Simulation summary

NO adlayer on Si-terminated Mo3Si(110), A = 1.35 nm²
functional: rev-vdW-DF2
work function (0.7 per nm²): 4.92 eV
mean Bader charge per adsorbate (0.7 per nm²): -0.48 e
work function (3.0 per nm²): 5.34 eV
mean Bader charge per adsorbate (3.0 per nm²): -0.45 e
work function (5.9 per nm²): 5.60 eV
mean Bader charge per adsorbate (5.9 per nm²): -0.44 e

an adlayer of CO on Mo/N-terminated β-Mo2N(001), 1.08 nm² cell
functional: rev-vdW-DF2
work function (13.0 per nm²): 5.96 eV
mean Bader charge per adsorbate (13.0 per nm²): -0.42 e

F-covered Al(110) at a coverage of 8.9 F atoms/nm², starting from the clean surface, cell area 0.90 nm²
functional: r²SCAN+rVV10
remark: a rebuilt layer, which a real surface needn't reach; this method missed its lab check on level shifts
work function: 5.53 eV
change in work function from the unmodified surface: 1.36 eV

adsorbed layer of chlorine atoms on the Si termination of C49-TiSi2(021) (lattice constants a < c < b), A = 1.36 nm²
functional: rev-vdW-DF2
remark: the surface itself rearranges; may be far too high, as forms that rebuild the surface were set aside
work function (12.5 per nm²): 5.36 eV
mean Bader charge per adsorbate (12.5 per nm²): -0.68 e

pseudomorphic Cu film on Ta(110), 3 ML
functional: r²SCAN+rVV10
work function: 4.69 eV
shortest distance from the first layer to substrate Ta: 2.63 Å
Bader charge per atom of the first layer: -0.31 e
magnitude of the top layer's Hirshfeld spin moment per atom: 0.00 μB
top layer's d-band centre relative to the Fermi level: -2.07 eV

Pt (Fm-3m, cubic), freestanding NW (wire axis ∥ [111], D = 1.25 nm), 55 atoms per period
functional: RPBE on rescaled PBEsol geometries
remark: this method missed its lab check on elements' work functions
work function: 5.27 eV

pseudomorphic Hf film on V(100), 2 ML
functional: r²SCAN+rVV10
remark: the slab's magnetism may be an artefact
work function: 4.30 eV
shortest distance from the first layer to substrate V: 2.92 Å
magnitude of the top layer's Hirshfeld spin moment per atom: 0.56 μB
top layer's d-band centre relative to the Fermi level: 1.70 eV

pseudomorphic Au film on Fe(100), 2 ML
functional: r²SCAN+rVV10
work function: 5.17 eV
shortest distance from the first layer to substrate Fe: 2.70 Å
Bader charge per atom of the first layer: -0.31 e
magnitude of the top layer's Hirshfeld spin moment per atom: 0.01 μB
top layer's d-band centre relative to the Fermi level: -3.58 eV